HSE06 run on 4H-silicon carbide (P6_3mc, No. 186), magnesium atom occupying a silicon lattice site complexed with a silicon antisite on the carbon site, 4H polytype, charge +1, spin 1/2, on the hexagonal site of Si and the quasi-cubic site of C, about Cs symmetry, nucleus: Mg with 6 C at 1.97 to 2.59 Å and 5 Si at 2.32 to 2.54 Å, part of the defect, 2.46 Å from the atom with the most spin (remark: this charge is never the stable one) finished: e²qQ/h for ²⁵Mg = -10.3 MHz, electric field gradient asymmetry parameter = 0.63, spin density integrated over the atom's Voronoi cell = 0.004 electrons, p-projected spin magnetization within the atom's PAW sphere = 0.001 electrons, N_d↑ − N_d↓ in the atom's PAW sphere = 0.001 electrons
r2SCAN on HSE06 geometries run on c-boron nitride, magnesium atom occupying a boron lattice site complexed with a vacancy on the boron sublattice, charge -1, spin 1/2, about C1 symmetry, nucleus: Mg with 4 N at 1.86 to 1.97 Å, part of the defect, 2.81 Å from the atom with the most spin (remark: the ground state is unsure) finished: e²qQ/h for ²⁵Mg = 11.7 MHz, spin density integrated over the atom's Voronoi cell = -0.001 electrons
PBEsol on HSE06 geometries run on monoclinic hafnium oxide (P2_1/c, No. 14), magnesium atom occupying a hafnium lattice site complexed with a tantalum atom occupying a hafnium lattice site, charge 0, spin 1/2, about C1 symmetry, nucleus: Mg with 6 O at 2.01 to 2.25 Å, part of the defect, 2.16 Å from the atom with the most spin (remark: this charge is never the stable one) finished: e²qQ/h for ²⁵Mg = 3.95 MHz, spin density integrated over the atom's Voronoi cell = -0.003 electrons
r2SCAN on HSE06 geometries run on periclase (magnesium oxide), gallium atom occupying a magnesium lattice site complexed with a nitrogen atom occupying an oxygen lattice site, charge -1, spin 1/2, about C4v symmetry, nucleus: Mg with 6 O at 2.02 to 2.11 Å, 4.24 Å from the atom with the most spin, mean of 4 alike (remark: this charge is never the stable one) finished: e²qQ/h for ²⁵Mg = -4.23 MHz, spin density integrated over the atom's Voronoi cell = 0.008 electrons
HSE06 run on diamond (carbon), substitutional magnesium dopant complexed with a substitutional oxygen dopant, charge 0, spin 1, about Cs symmetry, nucleus: Mg with 1 O at 1.73 Å and 10 C at 1.83 to 2.59 Å, part of the defect, 2.43 Å from the atom with the most spin (remark: the ground state is unsure) finished: e²qQ/h for ²⁵Mg = 30.8 MHz, electric field gradient asymmetry parameter = 0.40, spin density integrated over the atom's Voronoi cell = 0.068 electrons, l = 0 projected spin population in the atom's PAW sphere = -0.004 electrons, p-projected spin magnetization within the atom's PAW sphere = 0.026 electrons, N_d↑ − N_d↓ in the atom's PAW sphere = 0.021 electrons
PBEsol on HSE06 geometries run on alpha-alumina (R-3c, No. 167), magnesium atom occupying an aluminum lattice site complexed with a magnesium atom occupying an aluminum lattice site, charge 0, spin 1, about Ci symmetry, nucleus: Mg with 6 O at 1.90 to 2.25 Å, part of the defect, 2.01 Å from the atom with the most spin, mean of 2 alike finished: e²qQ/h for ²⁵Mg = -5.73 MHz, spin density integrated over the atom's Voronoi cell = 0.003 electrons
HSE06 run on anatase (titanium dioxide), magnesium atom occupying a titanium lattice site complexed with a nitrogen atom occupying an oxygen lattice site, charge 0, spin 1/2, about Cs symmetry, nucleus: Mg with 5 O at 1.95 to 2.09 Å, part of the defect, 2.71 Å from the atom with the most spin finished: e²qQ/h for ²⁵Mg = 10.5 MHz, electric field gradient asymmetry parameter = 0.38, spin density integrated over the atom's Voronoi cell = -0.001 electrons
PBEsol on HSE06 geometries run on InGaZnO4 (P2/m), Mg on Zn's site next to W on In's site, Ga and Zn ordered in rows, charge +1, spin 1, on the In site with 6 O at a mean 2.19 Å, about C1 symmetry, nucleus: Mg with 5 O at 1.96 to 2.21 Å, part of the defect, 3.57 Å from the atom with the most spin (remark: sensitive to the k-mesh) finished: e²qQ/h for ²⁵Mg = 3.35 MHz, spin density integrated over the atom's Voronoi cell = 0.001 electrons
r2SCAN on HSE06 geometries run on antiferrodistortive strontium titanate, magnesium atom occupying a titanium lattice site complexed with a vacancy on the oxygen sublattice, charge +1, spin 1/2, on the O site with 4 Sr and 2 Ti at a mean 2.49 Å, about C1 symmetry, nucleus: Mg with 5 O at 1.94 to 2.01 Å, part of the defect, 4.21 Å from the atom with the most spin (remark: this charge is never the stable one; some of the distortion may be the host's own) finished: e²qQ/h for ²⁵Mg = 9.47 MHz, spin density integrated over the atom's Voronoi cell = 0.000 electrons